DFT results

- Sr2ZrO2Te2 [I4/mmm]: PBEsol hole eff. mass (directional harmonic avg.) 0.261 m_e, shear modulus (VRH average) 43.34 GPa, Young's modulus (Voigt–Reuss–Hill average) 104.7 GPa, C11 165.3 GPa, C12 74.10 GPa
- Cl2ILi [P63/mmc, hexagonal], pressure: 2 GPa: PBEsol hole eff. mass (directional harmonic avg.) 0.730 m_e, 50th-percentile optical transition energy 5.601 eV
- Ga2GeMgO6 [R3, rhombohedral]: rSCAN hole eff. mass (directional harmonic avg.) 1.742 m_e
- Mg2PbSeTe2 [Cm, monoclinic], constrained to the PbCd2SeTe2 lattice: WC hole eff. mass (directional harmonic avg.) 0.728 m_e
- BaCaPBr [R-3m]: PBEsol (remark: doubtful) hole eff. mass (directional harmonic avg.) 5.096 m_e
- AlGaS4Zn [I-4, tetragonal], pressure: 0.5 GPa: PBEsol hole eff. mass (directional harmonic avg.) 0.492 m_e
- BaCdTiSe4 [P21/m], -1% biaxial strain in the (100) plane: PBEsol hole eff. mass (directional harmonic avg.) 0.930 m_e, E_strained − E_unstrained 0.744 meV/atom, mean in-plane normal stress in the tension-positive convention -0.411 GPa
- Cd3MgS2Se2 [R3m, rhombohedral]: BLYP hole eff. mass (directional harmonic avg.) 0.348 m_e
- HfS6SnTi [Cm, monoclinic]: r2SCAN+D3(BJ) hole eff. mass (directional harmonic avg.) 0.916 m_e
- CaCl6In2Pb [R3, rhombohedral]: r2SCAN hole eff. mass (directional harmonic avg.) 2.630 m_e
- F6GaK2Li [Fm-3m, cubic]: vdW-DF3-opt2 (remark: doubtful) hole eff. mass (directional harmonic avg.) 2.642 m_e
- As2Cr3O8 [P-1, triclinic]: PBEsol (remark: not the ground state; doubtful) hole eff. mass (directional harmonic avg.) 4.406 m_e
- AsC2Cl4N3 [Cmcm, orthorhombic]: rVV10 (remark: doubtful) hole eff. mass (directional harmonic avg.) 1.731 m_e
- C3H7NO2 [P-1, triclinic], pressure: 1 GPa: r2SCAN+D3(BJ) (remark: doubtful: two programs disagree under rVV10) hole eff. mass (directional harmonic avg.) 3.782 m_e
- h-BN [P63/mmc], +1.5% uniaxial strain along [1-100], other dimensions held: rev-vdW-DF2 (remark: doubtful) hole eff. mass (directional harmonic avg.) 0.972 m_e
- ordered Ga0.2Sc0.8N [R-3m, rhombohedral]: PBEsol (remark: doubtful: the gap is so narrow that the bands may be inverted) hole eff. mass (directional harmonic avg.) 0.620 m_e